Calculated properties

NiIrW2 in P4/mmm was studied in PBEsol+DMFT, where its largest lasting moment of a d shell in the paramagnet equals 0.102 μB, its largest instantaneous moment of a d shell equals 1.058 μB and its mass enhancement of the quasiparticles equals 1.108.

Zn2MgPBr3 in Pm was studied in GW (G₀W₀@r2SCAN), where its computed band gap equals 3.48 eV.

Within mBJ, LiTiPtAl in F-43m (on the lattice of LiTiPtIn) is found to have a computed band gap of 1.02 eV.

Cu2MgSiO3Se in Cm was studied in DFT (PBEsol), where its energy of formation equals -1.44 eV per atom.

RuIr3 in Fmmm was studied in r2SCAN+SOC, where its density of states within about 0.4 eV of the Fermi level equals 0.886 states/eV per atom.

Ti2TaZrSi4 in Pm was studied in DFT (PBEsol), where its energy of formation equals -0.79 eV per atom.

Within MACE-MPA-0+D3(BJ) (machine-learned potential), Al2GaP3 in I-4m2 (under uniaxial strain of +1.2% in the [001] direction) is found to have an energy relative to the unstrained cell of 0.652 meV/atom and a uniaxial stress, positive in tension of 0.881 GPa.

Within rVV10, NO2 in P-1 is found to have a lowest optical phonon at the zone centre (negative if imaginary) of 67.68 cm⁻¹.

Ga4P3As in P3m1 (biaxial ε∥ = -1%, (11-20) plane) was studied in PBEsol+D3(BJ), where its energy relative to the unstrained cell equals 2.346 meV/atom and its mean in-plane stress, positive in tension equals -1.825 GPa.

NiLa in Cmcm was studied in HISS+SOC, where its density of states within about 0.2 eV of the Fermi level equals 0.651 states/eV per atom and its mean Fermi velocity equals 4.631 10⁵ m/s.

VRbN2 in Fd-3m was studied in HSE06 hybrid DFT, where its volume equals 17.3 Å³ per atom.

Ga2AgGe5 in Fmmm was studied in MS-PBEl (remark: doubtful: it includes the strain energy of another functional's geometry), where its energy of formation equals 0.19 eV per atom.